DFT results

According to r2SCAN+SOC, Zr4AlIn (Amm2) (remark: doubtful: it includes the strain energy of another functional's geometry) has an enthalpy of mixing ΔH_mix from the P63/mmc end members Zr2In and Zr2Al of 9.535 meV/atom.